Sc2GeSe in R-3m, rhombohedral, shear strain of +1.12% between the [0001] and [1-100] directions by r2SCAN -> average nearest-neighbor distance 2.718 Å, minimum first-shell distance around Ge 2.694 Å, longest Ge–neighbour distance in the first coordination sphere 2.708 Å
Zn4S2SeTe in I-4, tetragonal by v2-sregTM -> harmonic average of the effective mass of holes over crystal directions 0.377 m₀
Bi3Rh4Mn4Sb in P-43m, cubic by SevenNet-l3i5 (machine-learned potential) -> bulk modulus K 85 GPa
Na2HgSnCl6 in R3 by HSE06 -> theoretical bandgap energy 2.58 eV